{"compound": "diamond-cubic Ge", "space_group": "Fd3̄m", "system": "O_{Ge} center, charge -2, O relaxed off the site, like an interstitial beside a vacancy, no free-carrier scattering", "method": "r2SCAN + T-matrix and Boltzmann transport", "remark": "this method missed its lab check on dopants that give free carriers; rough, as it's largely extrapolated to long waves; rough, as its electronic state depends on the k-points; rough, as an atom is too loosely held to be harmonic; sensitive to a small gap between the defect's levels", "κL at 300 K with 1 × 10²¹ defects/cm³ [W/(m·K)]": 7.43}
{"compound": "bare Si(100), with buckled dimers (p(2×2))", "system": "C atom (in C2H6Ga; bonded to 3 H and Ga; one of 2 alike) of reacted GaMe3 (split into C2H6Ga (on Si) and CH3 (on Si)), coverage 0.85 per nm²", "method": "PBEsol ΔSCF on r2SCAN+rVV10 geometries", "remark": "not checked against measurements; other products may be lower", "C 1s core-level shift relative to C bonded to 3 H and Ga in gas-phase GaMe3 [eV]": -0.78}
{"compound": "the gas-phase dissociation BMe2(NHtBu)⁺ → BMe2⁺ + NHtBu", "method": "ωB97M-V//ωB97X-D3(BJ)", "remark": "not checked against measurements", "dissociation energy D_0 [eV]": 2.84}
{"compound": "fluorosilicate glass (SiOF) with 7% F (modelled as Si36F8O68)", "system": "reaction Si-F + NH3 → Si-NH2 + HF of one molecule with one Si-F bond, at one 1.58 Å bond picked as typical, with the attacked Si bonded to F at 1.58, O at 1.61, O at 1.61 and O at 1.61 Å, and the leaving F to 1 Si, at the transition state", "method": "r2SCAN+rVV10", "remark": "the glass is a bond-switching model", "imaginary frequency (rest of the glass fixed) [cm-1]": 351, "Si···F separation of the attacked centre and the leaving atom [Å]": 2.25, "internuclear distance r between the attacked silicon and the nitrogen of the attacking molecule [Å]": 1.82, "distance between the N of the molecule and the transferred H [Å]": 1.14, "distance between the leaving F and the transferred H [Å]": 1.34}
{"compound": "elementary step SiHCl₃* + * → SiHCl₂* + Cl* on Mo₅Si₃(110) with Si termination", "method": "rev-vdW-DF2", "remark": "not checked against measurements", "reaction energy for separately adsorbed reactants and products [eV]": -2.00}
{"compound": "gaseous LaCl3⁻", "system": "doublet, anion of: lanthanum trichloride", "method": "ωB97X-D3(BJ)", "r(La-Cl) (center to ligand) [Å]": 2.670, "Cl-La-Cl bond angle [°]": 116}
{"compound": "amorphous Al₂O₃ with a surface OH density of 7.2 nm⁻²", "system": "Cl atom (in CH3Cl2Si; bonded to Si; one of 2 alike) of reacted SiMeCl3 (split into CH3Cl2Si (on O) and Cl (with no bond to the surface)), coverage 0.90 per nm²", "method": "PBEsol ΔSCF on r2SCAN+rVV10 geometries", "remark": "its lab check passed, but had no case like this; one small patch, and a learned potential made the glass; the surface is metastable, as it has a lower form; other products may be lower", "Cl 2p3/2 core-level binding energy (CLBE, from the surface's pre-adsorption vacuum level, aligned to one measured peak) [eV]": 205.00}
{"compound": "AlN", "space_group": "P63mc", "system": "wurtzite structure, under a constant hydrostatic tension of 2 GPa, in tension along [2-1-10], other stresses relaxed, stress and strain counted from the hydrostatic state", "method": "r2SCAN", "remark": "on a coarse k-mesh that may miss the band edges", "Eg at σ_max(r2SCAN) [eV]": 3.55}
{"compound": "OH-terminated m-HfO₂(1̄11) (terminal OH: 2.3 nm⁻², bridging OH: 2.3 nm⁻²)", "system": "C atom (bonded to 3 H and C; one of 2 alike) of intact adsorbed acetone, coverage 0.76 per nm²", "method": "PBEsol ΔSCF on r2SCAN+rVV10 geometries", "remark": "not checked against measurements; a bond of the surface opens", "core-level C 1s binding-energy shift (relative to C bonded to 3 H and C in gaseous acetone) [eV]": -1.21}
{"compound": "gaseous Co(CO)2(NO)", "system": "name: dicarbonyl(nitrosyl)cobalt", "method": "CCSD(T)//ωB97X-D3(BJ)", "remark": "not checked against measurements", "adiabatic ionization energy (AIE) [eV]": 7.68, "vertical electron affinity (VEA) [eV]": 1.32, "adiabatic electron affinity EA_ad [eV]": 1.84, "VDE (anion) [eV]": 2.33}
{"compound": "Sn_Ga defect near the interface between amorphous HfO₂ and the amorphous InGaZnO₄ beneath it", "system": "6.2 Å into the amorphous InGaZnO4 from interface 1", "method": "TASK", "remark": "one site in one model; shallow levels aren't counted", "q for E_VBM ≤ EF ≤ E_CBM in a-InGaZnO₄ [e]": 1}
{"compound": "gaseous GaH2(NEtMe)", "system": "name: (ethylmethylamido)dihydridogallium", "method": "ωB97X-D3(BJ)", "Ga partial atomic charge (Hirshfeld) [e]": 0.41, "Hirshfeld charge per terminal H on the central Ga atom [e]": -0.13, "Hirshfeld partial charge on the ethylmethylamino group [e]": -0.15}
{"compound": "H₃PO₄-mediated Ge–O bond scission in the GeO₂ model cluster Ge(OH)₃-OGe(OH)₃ in water", "system": "3 further explicit waters, etchant at 1 mol/L, associative path", "method": "LC-ωPBE-D3(BJ)/SMD//B3LYP-D4", "remark": "this method missed its lab check; the change with temperature is unreliable", "log10 of the per-bond transition state theory rate in s⁻¹ at 80 °C in 1 M etchant": 5.1, "log10 of the per-bond transition state theory rate in s⁻¹ at 160 °C in 1 M etchant": 4.1}
{"compound": "surface reaction Ta(CH₃)₂_ads + H_ads → Ta(CH₃)_ads + CH₄_ads on Al-terminated Al₃Ta(110)", "method": "optB88-vdW//rev-vdW-DF2", "remark": "the same calculation in rev-vdW-DF2 missed its lab check; a lower minimum lies just before the saddle", "activation barrier with respect to the separately adsorbed reactants [eV]": 0.81}
{"compound": "the gas-phase reaction InMe2(OMe) → InMe(OMe) + Me", "method": "ωB97M-V//PBE0-D3(BJ)", "remark": "not checked against measurements", "ΔH_diss(298 K) of the bond [kJ/mol]": 265.0, "Gibbs energy change on reaction at 298 K and 1 bar [kJ/mol]": 217, "Gibbs energy change on reaction at 500 K and 1 bar [kJ/mol]": 183, "Gibbs energy change on reaction at 700 K and 1 bar [kJ/mol]": 150}
{"compound": "gaseous B(SiMe3)Cl2", "system": "name: dichloro(trimethylsilyl)borane", "method": "ωB97M-V//ωB97X-D3(BJ)", "boron 2p content of the orbital containing the added electron in the relaxed negative ion [%]": 56, "chlorine 3p content of the orbital containing the added electron in the relaxed negative ion [%]": 17, "contribution from outside the free atoms' occupied shells to the extra electron's orbital in the optimised anion [%]": 14, "rms radius of the added electron's orbital at the anion equilibrium geometry [Å]": 1.9}